Calculated properties

At the r2SCAN + Kubo-Greenwood on PBEsol geometries level, atomic site-swapping disorder in ruthenium aluminide (No. 221) (S_LRO = 0.91, versus 1 for the ordered crystal and 0 for random site occupancy, static ions, orientational average) (remark: not checked against measurements; run without spin, though such a defect may be magnetic) shows a residual resistivity of 48.7 μΩ cm.